Computed values

transition state for N diffusion into the stepped Ru(10$\bar{1}$5) surface, θ_N = 1.0 atoms/nm², between the lowest surface minimum and the lowest subsurface minimum at depth ≤ 2.15 Å
functional: rev-vdW-DF2
N z-coordinate relative to the top atoms of the clean slab (positive towards vacuum): -0.58 angstrom
N–Ru NN distance: 1.81 angstrom
N Bader charge: -0.87 e

interstitial N in the subsurface of ferromagnetic Ni(111), adsorbate density 4.2 N nm⁻² (2/cell), lowest-energy subsurface position of the weakest-bound atom for depths down to 2.15 Å, remaining adsorbates on the surface
functional: rev-vdW-DF2
N z-coordinate relative to the top atoms of the clean slab (positive towards vacuum): -0.82 angstrom
N–Ni NN distance: 1.80 angstrom
nearest-neighbor N–N distance between this atom and the rest of the layer: 3.27 angstrom
N Bader charge: -0.97 e
change in slab magnetic moment: -4.2 Bohr magnetons